gaseous NbH4⁻, triplet, anion of: niobium tetrahydride by ωB97X-D3(BJ) -> Nb-H distance (center to ligand) 1.848 Å, smallest H-Nb-H angle 109 degrees, largest H-Nb-H angle 110 degrees
bimolecular gas-phase exchange NbF₅ + BH₃ → NbHF₄ + BH₂F by ωB97X-D3(BJ) -> Nb-H distance (new bond in the first product) 1.73 Å, Nb-H Mayer bond order (new bond in the first product) 0.96, Hirshfeld charge on the Nb in the first product 1.05 e, B-F distance (new bond in the second product) 1.32 Å, B-F Mayer bond order (new bond in the second product) 1.21, Hirshfeld charge on the B in the second product 0.26 e
bimolecular gas-phase exchange NbF₅ + AlH₃ → NbHF₄ + AlH₂F by ωB97X-D3(BJ) -> Nb-H distance (new bond in the first product) 1.73 Å, Nb-H Mayer bond order (new bond in the first product) 0.96, Hirshfeld charge on the Nb in the first product 1.05 e, Al-F distance (new bond in the second product) 1.66 Å, Al-F Mayer bond order (new bond in the second product) 1.08, Hirshfeld charge on the Al in the second product 0.61 e
gas-phase insertion NbH3Cp2 + SiH2 → NbH2(SiH3)Cp2 by ωB97X-D3(BJ) -> Nb-H distance (reacting bond in the first reactant) 1.74 Å, Nb-H Mayer bond order (reacting bond in the first reactant) 0.85, Hirshfeld charge on the Nb in the first reactant 0.41 e